Calculated properties

Formula	Symmetry	Case	Functional	Remark	E_f [eV]
FeCo6P4	P-6m2	neutral phosphorus-site vacancy (VP) (6-fold site), pure-element reservoirs, 33-atom supercell	DFT (PBEsol)	not the ground state	2.94
Mn2Fe4PdNi5	P2/m	neutral Ni vacancy (next to 6 Fe, 2 Mn, 3 Ni and 1 Pd), 24-atom cell, from the pure elements	PET-OMat-S (machine-learned potential)	-	1.96